Formula	Symmetry	Case	Theory	Remark	Result
SrLa<sub>2</sub>	P-3m1, trigonal	(10-10) surface plane, 13.1 Å film	r2SCAN+SOC	doubtful: it includes the strain energy of another functional's geometry	surface formation energy 0.65 J/m2
Mg3N2	P63/mmc	(10-10) surface, 6.0 Å film	HSE06	-	electron affinity (EA) 2.55 eV
YFBr<sub>2</sub>	-	Te<sub>Br</sub> defect in a sheet, 1 in 18	r²SCAN	-	cell spin magnetic moment 1 Bohr magnetons; largest local magnetic moment (spin contribution) 0.667 Bohr magnetons
Rh	R-3m, rhombohedral	(0001) surface plane, 19.6 Å film	rev-vdW-DF2	-	near-Fermi-level density of states (DOS, window half-width ≈ 0.2 eV) 1.614 states/eV per atom
Nb<sub>2</sub>Co<sub>2</sub>Al	C2/m, monoclinic	-	r²SCAN	doubtful: a label or description may not fit the structure that was computed	a-axis lattice constant 8.276 Å
TaW<sub>2</sub>Al	Immm, orthorhombic	-	PBEsol	-	elastic-constant Debye temperature T<sub>D</sub> 248.2 K
Sc<sub>8</sub>As<sub>4</sub>S<sub>3</sub>	C2/m, monoclinic	W<sub>Sc</sub> defect (next to 2 As and 3 S), 1 in 16	r2SCAN+rVV10	-	substitution energy E<sub>sub</sub> 4.94 eV
Pt<sub>3</sub>Ag<sub>5</sub>	R-3m, rhombohedral	neutral H<sub>i</sub> defect, 32-atom cell	HSE06	-	near-Fermi-level density of states (DOS, window half-width ≈ 0.4 eV) 0.289 states/eV per atom
SrMg<sub>2</sub>Zn<sub>2</sub>In<sub>2</sub>	R-3m, rhombohedral	(11-20) surface plane, 11.5 Å film	r2SCAN+D3(BJ)+SOC	doubtful: it includes the strain energy of another functional's geometry	surface formation energy 0.94 J/m2
Ca<sub>2</sub>Cr<sub>3</sub>O<sub>8</sub>	C2/m, monoclinic	(110) surface plane, 10.2 Å film	HSE06	doubtful: the cells may be in different spin or electronic states, so their differences needn't come from the stated change	largest local magnetic moment (spin contribution) 1.889 Bohr magnetons
HfInSe<sub>2</sub>	R3m, rhombohedral	-	HSE06	doubtful: it includes the strain energy of another functional's geometry	E<sub>f</sub> -1.05 eV/atom
PtNi2Si3	R3m	Sn substituting for Si (site 1 of 3), 1 in 12	r²SCAN	-	substitution energy E<sub>sub</sub> 0.43 eV
TiRh<sub>4</sub>Al<sub>5</sub>	P4/mmm, tetragonal	(110) surface plane, 8.3 Å film	r²SCAN	-	surface formation energy 2.00 J/m2
HfIn<sub>2</sub>	-	slab model of the (001) surface, about 13 Å thick, with Al for the outermost In	PBEsol	-	mean nearest-neighbour (NN) spacing 2.999 Å; thickness t measured between outermost atomic centres 11.38 Å; nearest-neighbor distance between a substituted site and the rest of the film 3.097 Å
Ca2Ni3GaSi4	P-4m2	Sc substituting for Ca, 1 in 8	PBEsol	-	near-Fermi-level density of states (DOS, window half-width ≈ 0.4 eV) 0.386 states/eV per atom
Y2Sc4O9	Cm	neutral O interstitial, 30-atom cell, from the pure elements	HSE06	-	E<sub>form</sub> 1.28 eV
CsBH<sub>4</sub>	F-43m, cubic	(001) surface plane, 14.4 Å film	LDA	-	electron affinity (EA) 0.86 eV
Zr<sub>4</sub>MoIn<sub>3</sub>	P4/mmm, tetragonal	-	r2SCAN+SOC	-	near-Fermi-level density of states (DOS, window half-width ≈ 0.4 eV) 0.606 states/eV per atom
Mg<sub>3</sub>Cd<sub>3</sub>La<sub>8</sub>Ge<sub>2</sub>	I4/mmm, tetragonal	-	r²SCAN	-	E<sub>f</sub> -0.41 eV/atom
SnPb2TeO4Br2	Amm2	-	MACE-MPA-0 (machine-learned potential)	doubtful: the cell and its end members may not have kept one structure	mixing energy relative to Pb<sub>3</sub>TeO<sub>4</sub>Br<sub>2</sub> and Sn<sub>3</sub>TeO<sub>4</sub>Br<sub>2</sub> in the Amm2 structure -19.26 meV/atom
Ti5Ta	P-62m	-	HSE06	doubtful: it includes the strain energy of another functional's geometry	E<sub>f</sub> 0.07 eV/atom
SrGa<sub>4</sub>O<sub>7</sub>	C2/c, monoclinic	Sn<sub>Ga</sub> defect (site 1 of 2), 1 in 8	PBEsol	-	calculated widest DOS gap near the Fermi level E<sub>F</sub> 2.350 eV; calculated electronic gap between occupied and empty levels 0.000 eV
Ti2TaVO8	Imm2	-	r²SCAN	-	E<sub>f</sub> -3.12 eV/atom
TiTa<sub>5</sub>Al<sub>2</sub>C<sub>4</sub>	P3m1, trigonal	Nb<sub>Ti</sub> defect, 1 in 4	HISS	-	near-Fermi-level density of states (DOS, window half-width ≈ 0.4 eV) 0.196 states/eV per atom
Sb<sub>4</sub>SiSe<sub>2</sub>S<sub>6</sub>	R3m, rhombohedral	-	MS2	-	strong optical absorption onset E<sub>onset</sub> at 10 μm⁻¹ 1.882 eV; reflectance (589 nm) 35.82 %; index of refraction n for 589 nm light 3.904; extinction coefficient at 589 nm 0.533; index of refraction n for 193 nm light 1.235; extinction coefficient at 193 nm 1.840
Ba<sub>4</sub>SrAu	P2<sub>1</sub>/m, monoclinic	(010) surface plane, 8.4 Å film	MACE-MPA-0 (machine-learned potential)	-	surface formation energy 0.25 J/m2
TaVMo	P4/nmm, tetragonal	(100) surface plane, 4.7 Å film	PBEsol	-	surface formation energy 3.19 J/m2
Ag<sub>2</sub>CO<sub>3</sub>	P2<sub>1</sub>/m, monoclinic	Pt<sub>Ag</sub> defect, 1 in 12	HSE06	doubtful: it includes the strain energy of another functional's geometry	substitution energy E<sub>sub</sub> 1.18 eV
trirutile NiTa<sub>2</sub>O<sub>6</sub>	-	Ca<sub>Ta</sub> defect, 1 in 8	r2SCAN-L	doubtful: it includes the strain energy of another functional's geometry	substitution energy E<sub>sub</sub> 5.16 eV
In<sub>2</sub>Ga<sub>3</sub>As<sub>2</sub>Sb<sub>3</sub>	Imm2, orthorhombic	(100) surface plane, 6.5 Å film	HISS	-	calculated minimum direct band gap 0.857 eV
In<sub>2</sub>PbBr<sub>6</sub>	R3, rhombohedral	Zn<sub>In</sub> defect (site 1 of 2), 1 in 8	PBEsol	-	cell spin magnetic moment 1 Bohr magnetons; largest local magnetic moment (spin contribution) 0.119 Bohr magnetons
NbRhNi	Amm2, orthorhombic	(010) surface plane, 5.4 Å film	mBEEF	-	near-Fermi-level density of states (DOS, window half-width ≈ 0.2 eV) 0.972 states/eV per atom